Computed values

When the reaction O-[C4H12NSi]* + TiCl4 → O-TiCl3* + [C4H12NSi]Cl at a full inhibitor layer of bis(dimethylamino)dimethylsilane (bound by SiMe2(NMe2)2 + H* → SiC4H12N* + C2H7N; 2.1 per nm²), less one molecule per cell, on amorphous SiO2 surface with an OH density of 4.1 nm⁻² (1.45 nm² supercell, gas pressure 10 Pa) is calculated with transition-state theory on HSE06-D3(BJ)//r²SCAN+rVV10 (remark: not checked against measurements; one patch of a glass that a learned potential made; the reference layer relaxed to a lower form; the slab has a lower form; with estimated vibrations), the log10 of the net rate per site in s⁻¹, ignoring competing reactions (150 °C) is -14.9, the log10 of the net rate per site in s⁻¹, ignoring competing reactions (250 °C) is -12.1 and the log10 of the net rate per site in s⁻¹, ignoring competing reactions (350 °C) is -10.1.

When the reaction [C2H6N]* + Ru(C6H6)(chd) → [C2H6N]Ru(C6H6)* + chd (Ru(C6H6)(chd) = (benzene)(1,3-cyclohexadiene)ruthenium) at a full inhibitor layer of bis(dimethylamino)dimethylsilane (bound by SiMe2(NMe2)2 → SiC4H12N* + C2H6N*; 1.1 per nm²) on pristine (100) surface of TiN (1.78 nm² supercell, gas pressure 10 Pa) is calculated with transition-state theory on rev-vdW-DF2//r²SCAN+rVV10 (remark: not checked against measurements; a spectator ligand has slipped on or left its metal; from a constrained structure, not a true saddle; its electronic state is in doubt; the true top may be higher; with estimated vibrations), the log10 of the net rate per site in s⁻¹, ignoring competing reactions (150 °C) is -26.3, the log10 of the net rate per site in s⁻¹, ignoring competing reactions (250 °C) is -21.5 and the log10 of the net rate per site in s⁻¹, ignoring competing reactions (350 °C) is -18.2.

When the reaction O-H* + Ru(EtCp)2 → O-Ru(EtCp)* + EtCpH (Ru(EtCp)2 = bis(ethylcyclopentadienyl)ruthenium) at a full inhibitor layer of trimethoxy(propyl)silane (bound by Si(nPr)(OMe)3 + H* → SiC5H13O2* + CH4O; 2.5 per nm²), less one molecule per cell, on amorphous HfO2 surface with an OH density of 6.7 nm⁻² (1.19 nm² supercell, gas pressure 10 Pa) is calculated with transition-state theory on ωB97M-V//r²SCAN+rVV10 (remark: not checked against measurements; a surface atom is drawn up, over an unknown barrier; an unconfirmed saddle; one patch of a glass that a learned potential made; the separated products may be too high; with estimated vibrations), the log10 of the net rate per site in s⁻¹, ignoring competing reactions (150 °C) is -35.1, the log10 of the net rate per site in s⁻¹, ignoring competing reactions (250 °C) is -27.9 and the log10 of the net rate per site in s⁻¹, ignoring competing reactions (350 °C) is -23.4.

We ran transition-state theory on HSE06-D3(BJ)//r²SCAN+rVV10 on the reaction [C4H6O2]H* + RuO4 → [C4H6O2]ORuO2(OH)* at a full inhibitor layer of butanoic acid (bound by nPrCOOH + NH2* → C4H7O2* + NH3; 4.3 per nm²) on a-Si3N4 with an areal density of 4.3 per nm² for NH2 and 4.3 per nm² for NH (1.16 nm² supercell, gas pressure 10 Pa) (remark: not checked against measurements; its edge-sharing tetrahedra may be unusually reactive; its electronic state is in doubt; one patch of a glass that a learned potential made; the slab has a lower form; with estimated vibrations) and found that its log10 of the net rate per site in s⁻¹, ignoring competing reactions (150 °C) is -4.8, its log10 of the net rate per site in s⁻¹, ignoring competing reactions (250 °C) is -3.7 and its log10 of the net rate per site in s⁻¹, ignoring competing reactions (350 °C) is -2.9.